[HSE12s] C15H7Cl2N4O2 (P2_1/c), at 2 gigapascals: theoretical lowest direct band-gap energy E_dir = 0.483 eV, directionally averaged hole effective mass (harmonic mean) = 0.803 mₑ
[DFT (r2SCAN)] Ga3AsBi2 (P4/mmm): heat of formation = 0.23 eV per atom
[PET-OMAD-S (machine-learned potential)] SnZnAl2N4 (Pm), in the Sc2ZnSnN4 lattice: modulus of rigidity (Hill average) = 72.12 GPa, Young's modulus (Voigt–Reuss–Hill average) = 168.0 GPa, polycrystalline Poisson's ratio ν (Hill average) = 0.165, longitudinal acoustic velocity (polycrystalline average) = 6.368 km/s, transverse wave speed c_T in a polycrystalline solid = 4.033 km/s, θ_D^el = 551.1 K
[HSE12s+SOC] AlGa4Co5 (P4/mmm), +0.75% [110] uniaxial strain: theoretical band gap = 0.00 eV
[evGW0@r2SCAN] ScGe2SbTe5 (P3m1): theoretical band gap = 0.59 eV
[HSE06+D3] P (R-3m), at 2 gigapascals: volume strain ε_V = -21.12 %
[DFT (r2SCAN)] Na2O (P6_3mc): mass density = 2.449 g/cm^3, mean nearest-neighbor separation = 2.320 Å, a = 3.757 Å, lattice constant c = 6.875 Å, d_min(Na–any atom) = 2.305 Å [lab value: Na2O (fluorite, Fm-3m): density = 2.39 g/cm³ (X-ray)]
[DFT (r2SCAN)] In2Ag2MgSr (P-3m1), +1% biaxial strain parallel to (0001), zero out-of-plane strain: electronic DOS in a window of about ±0.2 eV centered on the Fermi energy = 0.399 states/eV per atom, avg. in-plane stress (+ = tension) = 1.447 GPa
[DFT-PBEsol] VCaO2H (P4/mmm): electronic DOS in a window of about ±0.4 eV centered on the Fermi energy = 0.408 states/eV per atom, maximum site-projected spin moment = 0.706 μB
[DFT (LDA)] Fe2PtB2 (P4/mbm): volume = 9.3 Å3/atom
[rev-vdW-DF2] monoclinic TaTe2 (C2/m), +3% equibiaxial strain in (100): electronic DOS in a window of about ±0.2 eV centered on the Fermi energy = 0.404 states/eV per atom, elastic strain energy = 9.460 meV per atom, avg. in-plane stress (+ = tension) = 1.776 GPa
[DFT (r2SCAN)] InLuC3N6 (R3): strong-absorption onset (α = 10 μm⁻¹) = 3.870 eV, optical reflectivity at a wavelength of 589 nm = 12.70 %, refractive index at 589 nm = 2.107, extinction coefficient k at 589 nm = 0.000, refractive index at 193 nm = 2.013, extinction coefficient k at 193 nm = 0.918
[r2SCAN-L] Al2Rh3Mo (P4/mmm) (remark: doubtful: it includes the strain energy of another functional's geometry): heat of formation = -0.74 eV per atom
[PET-OMat-S (machine-learned potential)] SnGe7SeTe7 (Cm): lowest ω_opt(Γ) (< 0 if imaginary) = 37.38 cm^-1
[r2SCAN+D3(BJ)] Sn2V2S3Se5 (P3m1), ferromagnetic configuration: electronic DOS in a window of about ±0.4 eV centered on the Fermi energy = 0.411 states/eV per atom, spin polarization near the Fermi level = 74.08 %, maximum site-projected spin moment = 1.425 μB
[DFT (r2SCAN)] SiW2AlC2 (P6_3/mmc): mass density = 10.84 g/cm^3, mean nearest-neighbor separation = 2.201 Å, a = 2.863 Å, lattice constant c = 19.28 Å, ⟨d⟩ from the Si site to its 6 NNs = 2.020 Å